Within r²SCAN+rVV10 with HSE06 band edges, the anti-Ruddlesden–Popper Ca4Bi2O(001)/InSe(0001) [P-6m2] heterojunction is found to have a VBO (Ca4Bi2O − InSe) of 1.50 eV and a CBO (Ca4Bi2O − InSe) of 1.32 eV.
Within r²SCAN+rVV10 with HSE06 band edges, tetragonal BaAl2Te4(100) contacted by tetragonal Co2B(110) (remark: this method failed a lab check: a barrier's change between two metals on one substrate) is found to have an n-type Schottky barrier height of 0.0101 eV and a p-type Schottky barrier height of 2.00 eV.